Computed values

Crystal	Case	Method	r(P-C) [Å]	r(P-Au) [Å]
gaseous trimethyl(trimethylphosphine)gold (AuMe3(PMe3))	P atom (bonded to 3 C and Au), isolated molecule	r2SCAN+rVV10	1.82	2.32